LiSb3O4I2 (Amm2, orthorhombic) by r2SCAN → softest optical mode frequency at q = 0 (negative if unstable) 43.18 cm^-1, ⟨ε∞⟩ 6.756, zero-frequency electronic refractive index (directional average) 2.599
W8AlC3 (P422) by rev-vdW-DF2 → N(E) within ~0.4 eV of EF 0.518 states/eV per atom
HfGaInMgO6 (R3, rhombohedral) by LDA (remark: doubtful: it includes the strain energy of another functional's geometry) → mixing energy relative to MgGa2HfO6 and MgIn2HfO6 in the R3 structure 8.277 meV atom⁻¹
ScAgCd2 (Fm-3m), +1.6% biaxial strain in the (111) plane by HSEsol → N(E) within ~0.2 eV of EF 0.385 states/eV per atom, ⟨vF⟩ 6.680 10⁵ m/s, strain-induced change in total energy 5.641 meV atom⁻¹, mean in-plane stress σ∥ (positive = tensile) 2.873 GPa
K2PtCl6-type RuK2Br6 by LDA → magnetization M 0.22 μ_B/atom
Ba2SiSe5 (Cm, monoclinic) by HISS → me* 0.91 m_e
Ge4SF6 (R3, rhombohedral) by HSE06+D3(BJ) → bulk modulus 12 GPa
Zn3NiAl4 (P4/mmm, tetragonal) by r2SCAN → volume 14.5 Å³/atom
L21 AlRu2Nb, under uniaxial strain of +0.8% in the [001] direction by SevenNet-0 (machine-learned potential) (remark: without LO-TO splitting) → highest phonon wavenumber at q = 0 (without LO–TO splitting) 261 cm^-1
Eu2FeH6 (Fm-3m), -1% biaxial strain in the (001) plane by PBEsol+SOC → magnetization M 1.55 μ_B/atom
ordered In0.8Ga0.2P0.4Sb0.6 (R3m, rhombohedral) by PBEsol+D3(BJ) → volume 28.6 Å³/atom
Cd2MgSe3 (Cc, monoclinic) by PET-OMat-S (machine-learned potential) → formation energy per atom -0.83 eV/atom
Cd6SeS3Te2 (C2, monoclinic), shear strain of +1.2% between the [100] and [010] directions by PET-OMAD-S+D3(BJ) (machine-learned potential) → softest optical mode frequency at q = 0 (negative if unstable) 29.40 cm^-1
SrLi2Se2 (P-3m1, trigonal) by PBEsol → ε(0) 9.4
Si2CGe (P63mc), -2.25% biaxial strain in the (0001) plane by PET-OMAD-S (machine-learned potential) → strain-induced change in total energy 8.976 meV atom⁻¹, mean in-plane stress σ∥ (positive = tensile) -4.191 GPa
K4Au4SeS3 (Pm) by PET-MAD-S 1.6 (machine-learned potential) → bulk modulus 13 GPa